Computed values

* MgAl2GeN4 (space group I-42m): Boltzmann equation in r2SCAN share of the lattice thermal conductivity that is tunnelling between modes at 300 K by the Boltzmann equation in r2SCAN 0.18 %, ratio of the best direction's lattice thermal conductivity to the worst's at 300 K by the Boltzmann equation in r2SCAN 1.04, lattice thermal conductivity in its worst direction at 300 K by the Boltzmann equation in r2SCAN 89.98 W/(m K), mean width of the phonons, as a share of their frequency, at 300 K by the Boltzmann equation in r2SCAN 0.25 %, mean lattice thermal conductivity in r2SCAN at 300 K 92.38 W/(m K)